DFT results

compound & space group & method & result \\
\hline
Ag3AlGa2O6 & C2/m & GGA-PBEsol & D$_{calc}$ 7.450 g/cm3; mean nearest-neighbour (NN) spacing 2.091 Å; unit-cell parameter a 5.063 Å; cell parameter along the b axis 8.771 Å; lattice parameter c 6.118 Å; β (conventional cell) 106.0 deg \\
In$_{2}$Bi & P6$_{3}$/mmc, no. 194 & r²SCAN & D$_{calc}$ 8.391 g/cm3; mean nearest-neighbour (NN) spacing 3.222 Å \\
La$_{3}$CoAl$_{3}$Si$_{2}$ & P$\bar{6}$2m, no. 189 & r²SCAN & D$_{calc}$ 5.221 g/cm3; mean nearest-neighbour (NN) spacing 2.801 Å; unit-cell parameter a 7.176 Å; lattice parameter c 4.371 Å; mean bond length between the Co site and its 9 nearest neighbours 2.762 Å \\
BaPt$_{2}$B$_{2}$C & I4/mmm, no. 139 & r²SCAN & D$_{calc}$ 10.91 g/cm3; mean nearest-neighbour (NN) spacing 1.987 Å; unit-cell parameter a 4.032 Å; lattice parameter c 10.51 Å; mean bond length between the Ba site and its 4 nearest neighbours 2.851 Å \\
V$_{3}$Se$_{2}$ & I4/mmm, no. 139 & rVV10 & D$_{calc}$ 6.044 g/cm3; mean nearest-neighbour (NN) spacing 2.590 Å; unit-cell parameter a 3.198 Å; lattice parameter c 16.70 Å; d$_{avg}$ (V site to first-shell neighbours) 2.769 Å \\
Hf$_{2}$V$_{3}$Rh & R$\bar{3}$m, no. 166 & r²SCAN & D$_{calc}$ 10.53 g/cm3; mean nearest-neighbour (NN) spacing 2.717 Å; unit-cell parameter a 5.132 Å; lattice parameter c 12.71 Å; mean bond length between the V site and its 12 nearest neighbours 2.798 Å \\
LaPdAs & I4$_{1}$md, no. 109 & r²SCAN & D$_{calc}$ 7.787 g/cm3; mean nearest-neighbour (NN) spacing 2.736 Å; unit-cell parameter a 4.225 Å; lattice parameter c 15.31 Å; mean bond length between the Pd site and its 3 nearest neighbours 2.496 Å \\
lutetium orthoniobate & C2/m, no. 12 & r²SCAN & D$_{calc}$ 6.213 g/cm3; mean nearest-neighbour (NN) spacing 1.960 Å; unit-cell parameter a 13.28 Å; cell parameter along the b axis 3.954 Å; lattice parameter c 7.047 Å; β (conventional cell) 106.6 deg \\